Within HSE06, the (100) face of Al4GaN5 (I-4) (3.5 Å thick layer) is found to have a calculated band gap of 1.61 eV. A neutral Te-site vacancy in CrPd5Te (P4/mmm) (supercell size: 28 atoms) was studied in r2SCAN (remark: not the ground state), where its density of states within about 0.4 eV of the Fermi level equals 0.805 states/eV per atom, its spin polarisation near the Fermi level equals 47.89 %, its net spin moment of the cell equals 13.86 μB and its largest spin moment on one atom equals 3.531 μB.